1. dhcp lanthanum: revTPSS spin moment of La 0.00 μB
2. lanthanum silicide (La5Si3) [No. 140]: hybrid DFT (HSE06) spin moment of La 0.21 μB
3. C15 LaRu2 [No. 227]: vdW-DF-cx spin moment of La 0.00 μB, spin moment of Ru 0.00 μB